crystal, space group, system, functional, calculated band gap [eV], experiment
trigonal In2Ga2N3As, P3m1, at 3 GPa, PBE+D3(BJ), 0.0, -
hexagonal WMo3S8, P-6m2, -, HSE06, 1.4, -
tetragonal ZrTiN2, P4/mmm, uniaxial [001] strain of +1%, r2SCAN, 0.0, -
orthorhombic Ba2LaCu3O7, -, -, LDA+U, 0.0, -
trigonal GeSi7, P3m1, -, rev-vdW-DF2, 0.4, -
rhombohedral SnGe5N8, R-3m, at 8 GPa, HSE06@PBE, 3.1, -
kyanite (Al2SiO5), -, -, HSE06+D4, 7.6, "band gap 9.4 eV (kyanite, 300 K, normal-incidence specular reflectance)"
tetragonal Fe2NiB, I-4, -, PBEsol, 0.0, -